First-principles data

| formula | space group | system | method | lowest optical phonon at the zone centre (negative if imaginary) [cm⁻¹] |
|---|---|---|---|---|
| CaMnWO6 | P312 | - | MACE-MPA-0 (machine-learned potential) | 112.1 |
| Lu3O | P6322 | - | r2SCAN | 78.74 |
| C4Cl3CoO4Si | R3 | - | HSE06+D3 | 48.54 |
| NbWAl10 | P312 | - | HSE06 | 130.4 |
| TaFe2Al | P4/mmm | lattice fixed to that of VFe2Al | r2SCAN | 189.1 |
| YRh2GaSi | P4/nmm | - | r2SCAN | 72.02 |
| MgCd2Hg2Se5 | I-4m2 | - | PET-OMAD-S (machine-learned potential) | 18.98 |
| Mo3Rh2Cu3 | R32 | - | MACE-MPA-0 (machine-learned potential) | 86.37 |
| V2NbIr3 | P4/mmm | - | r2SCAN | 72.37 |
| Sn13C | I-4m2 | - | PET-OMat-S (machine-learned potential) | 27.37 |
| Mg4ZnSeTe4 | R3m | - | SevenNet-l3i5 (machine-learned potential) | 26.66 |
| MgNi2 | Pnma | - | PBEsol | 80.91 |